DFT results

According to HSE12+SOC, a (110)-oriented GaInAgLa surface (F-43m) (d_slab = 10.0 Å) has a calculated band gap of 0.0 eV.